Computed values

We ran LAK on r2SCAN geometries on a Zn atom (bonded to 5 O; 2.62 Å from the defect) at interstitial H (charge +1; as a hydroxyl; nearest metals Ga at 2.4 Å, Zn at 2.6 Å, Zn at 2.7 Å, In at 2.7 Å and Ga at 3.0 Å) in amorphous InGaZnO_x (In/Ga/Zn molar ratio 2/1/3) (remark: such values missed their lab check; a learned potential made the glass; the sign means little, as η is near 1) and found that its quadrupole coupling C_Q of ⁶⁷Zn is 22.3 MHz. We ran LAK on r2SCAN geometries on a Zn atom (bonded to 4 O; 2.72 Å from the defect) at interstitial H (charge -1; as a hydroxyl; nearest metals Zn at 2.4 Å, Zn at 2.5 Å, Ga at 2.6 Å, Zn at 2.7 Å and Ga at 3.2 Å) in gallium zinc oxide (amorphous, 1 Ga per 2 Zn) (remark: such values missed their lab check; a learned potential made the glass; the structure isn't a minimum in HSE06; metals trap two of the electrons, and in HSE06 such forms are almost never as stable as charge +1; includes a lasting rearrangement of the glass) and found that its quadrupole coupling C_Q of ⁶⁷Zn is 24.3 MHz. We ran DFT-r2SCAN on a Zn atom (bonded to 5 O; to 4 O without the defect; 3.59 Å from the defect) at interstitial H (charge -1; as H on metal; nearest metals Zn at 1.6 Å, Zn at 1.7 Å, Zn at 2.8 Å, Zn at 3.1 Å and Zn at 3.2 Å) in indium zinc oxide (amorphous, 1 In per 3 Zn) (remark: such values missed their lab check; a learned potential made the glass; usually not the lowest form at this charge; includes a lasting rearrangement of the glass) and found that its quadrupole coupling C_Q of ⁶⁷Zn is -25.1 MHz and its field-gradient asymmetry η is 0.36. When a Zn atom (bonded to 4 O; 2.42 Å from the defect) at interstitial H (charge +1; as a hydroxyl; nearest metals Zn at 2.3 Å, Zn at 2.4 Å, In at 2.7 Å, Zn at 2.9 Å and In at 2.9 Å) in indium zinc oxide (amorphous, 2 In per 1 Zn) is calculated with DFT-r2SCAN (remark: such values missed their lab check; a learned potential made the glass), the quadrupole coupling C_Q of ⁶⁷Zn is 31.9 MHz and the field-gradient asymmetry η is 0.30. When a Zn atom (bonded to 4 O at 1.90 to 2.07 Å) in indium zinc oxide (amorphous, 5 In per 1 Zn) (defect-free, quenched sample 3) is calculated with HSE06 on r2SCAN geometries (remark: such values missed their lab check; a learned potential made the glass; the sign means little, as η is near 1), the quadrupole coupling C_Q of ⁶⁷Zn is -19.1 MHz. We ran DFT-r2SCAN on a Zn atom (bonded to 3 O; to 4 O without the defect; 2.50 Å from the defect) at interstitial H (charge -1; as a hydroxyl; nearest metals Zn at 2.2 Å, Zn at 2.3 Å, Zn at 2.3 Å, Zn at 2.4 Å and Zn at 2.5 Å) in gallium zinc oxide (amorphous, 1 Ga per 5 Zn) (remark: such values missed their lab check; a learned potential made the glass; it may ionize in a larger cell; metals trap two of the electrons, and in HSE06 such forms are almost never as stable as charge +1) and found that its quadrupole coupling C_Q of ⁶⁷Zn is -18.0 MHz and its field-gradient asymmetry η is 0.44. When a Zn atom (neighbours O at 1.93, 1.95 and 1.96 Å; H at 1.73 Å; nearest metal Zn at 3.00 Å; 1.73 Å from the defect) at an O vacancy holding one H (charge -1; as H on metal; the missing O was bonded to 2 In and 2 Zn; nearest metals Zn at 2.0 Å, In at 2.0 Å, Zn at 2.2 Å, In at 2.4 Å and Zn at 3.1 Å) in amorphous In-Ga-Zn oxide (In:Ga:Zn = 5:1:6) is calculated with HSE06 on r2SCAN geometries (remark: such values missed their lab check; a learned potential made the glass; it may ionize in a larger cell; metals trap two of the electrons, and in HSE06 such forms are almost never as stable as charge +1), the quadrupole coupling C_Q of ⁶⁷Zn is 20.1 MHz and the field-gradient asymmetry η is 0.10. When a Zn atom (bonded to 4 O; 2.33 Å from the defect) at an O vacancy (charge +2; the missing O was bonded to 4 Zn; nearest metals Zn at 2.2 Å, Zn at 2.2 Å, Zn at 2.3 Å, Zn at 2.6 Å and In at 2.9 Å) in indium zinc oxide (amorphous, 1 In per 5 Zn) is calculated with DFT-r2SCAN (remark: such values missed their lab check; a learned potential made the glass), the quadrupole coupling C_Q of ⁶⁷Zn is 24.0 MHz and the field-gradient asymmetry η is 0.69. We ran DFT-r2SCAN on a Zn atom (bonded to 4 O at 1.90 to 2.09 Å) in indium zinc oxide (amorphous, 1 In per 2 Zn) (defect-free, quenched sample 6) (remark: such values missed their lab check; a learned potential made the glass) and found that its quadrupole coupling C_Q of ⁶⁷Zn is 26.0 MHz and its field-gradient asymmetry η is 0.44. We ran HSE06 on r2SCAN geometries on a Zn atom (bonded to 5 O; 3.62 Å from the defect) at interstitial H (charge +1; as a hydroxyl; nearest metals Ga at 2.5 Å, Ga at 2.6 Å, Ga at 2.7 Å, Zn at 2.9 Å and Ga at 2.9 Å) in amorphous Ga-Zn oxide (Ga:Zn = 2:1) (remark: such values missed their lab check; a learned potential made the glass; includes a lasting rearrangement of the glass; the sign means little, as η is near 1) and found that its quadrupole coupling C_Q of ⁶⁷Zn is -25.9 MHz. When a Zn atom (bonded to 4 O; 3.78 Å from the defect) at an O vacancy with one H 3.1 Å away (charge -1; as H on metal; the missing O was bonded to 1 In, 1 Ga and 2 Zn; the metals nearest to the vacant site are In at 1.7 Å, In at 2.1 Å, Zn at 2.2 Å, Ga at 2.7 Å and Zn at 3.2 Å) in amorphous InGaZnO_x (In/Ga/Zn molar ratio 1/1/2) is calculated with DFT-r2SCAN (remark: such values missed their lab check; a learned potential made the glass; metals trap two of the electrons, and in HSE06 such forms are almost never as stable as charge +1; includes a lasting rearrangement of the glass), the quadrupole coupling C_Q of ⁶⁷Zn is -24.2 MHz and the field-gradient asymmetry η is 0.50. We ran LAK on r2SCAN geometries on a Zn atom (bonded to 4 O; to 5 O without the defect; 3.76 Å from the defect) at interstitial H (charge -1; as a hydroxyl; nearest metals In at 2.4 Å, Ga at 2.5 Å, Ga at 2.7 Å, In at 2.8 Å and In at 2.8 Å) in amorphous InGaZnO_x (In/Ga/Zn molar ratio 1/4/1) (remark: such values missed their lab check; a learned potential made the glass; metals trap two of the electrons, and in HSE06 such forms are almost never as stable as charge +1; includes a lasting rearrangement of the glass) and found that its quadrupole coupling C_Q of ⁶⁷Zn is 13.2 MHz.